Calculated properties

Task: estimate the optB88-vdW//rev-vdW-DF2 result for the reaction Ru(Me-amd)2(CO)2* + O* → Ru(CH3NC(CH3)NCH2)(Me-amd)(CO)2* + OH* on Ru(0001) precovered with 7.5 O per nm² (1.59 nm² cell, Me-amd: N,N'-dimethylacetamidinate) (remark: the same calculation in rev-vdW-DF2 missed its lab check on clean surfaces' barriers; the clean surface was searched harder than the layer; the clean surface's cell may differ in width).
Answer: TS energy shift, covered minus clean surface, gas-referenced 2.21 eV

Q: What does r2SCAN+rVV10//rev-vdW-DF2 give for H2O2(ad) → OOH(ad) + H(ad) on Cp/Ir(111) (Cp precoverage 1.9 × 10¹⁴ cm⁻²) (1.61 nm² cell) (remark: the same calculation in rev-vdW-DF2 missed its lab check on clean surfaces' barriers; the layer has a lower arrangement that the search missed; the clean surface's cell may differ in width)?
A: The TS energy shift, covered minus clean surface, gas-referenced is -0.18 eV.

Q: What does r2SCAN+rVV10//rev-vdW-DF2 give for the reaction Rh(Me-amd)(CO)2* → Rh(CH3NC(CH3)NCH2)(CO)2* + H* on Rh(111) precovered with 11.4 Al per nm² (1.57 nm² cell, Me-amd: N,N'-dimethylacetamidinate) (remark: the same calculation in rev-vdW-DF2 missed its lab check on clean surfaces' barriers; the layer has a lower arrangement that the search missed; the surface itself rearranges; the search may have missed a lower arrangement of the layer; the slab's lower magnetic state isn't used; it binds differently on the clean surface)?
A: The TS energy shift, covered minus clean surface, gas-referenced is 0.15 eV.

Q: What does RPBE//rev-vdW-DF2 give for the surface reaction H2O* → OH* + H* over PtSi(011), Si-terminated, axes b < a < c, with a preadsorbed O density of 7.6 per nm² (1.58 nm² cell) (remark: the layer has a lower arrangement that the search missed; the surface itself rearranges; counts from the reactant's rearranged layer; may include a further rebuilding of the surface)?
A: The TS energy shift, covered minus clean surface, gas-referenced is 0.08 eV.

Q: What does RPBE//rev-vdW-DF2 give for the reaction HCOOH* → CHOH* + O* on Mo(110) precovered with 1.7 (CH3)3CN per nm² (1.75 nm² cell) (remark: the clean surface's cell may differ in width)?
A: The TS energy shift, covered minus clean surface, gas-referenced is 0.05 eV.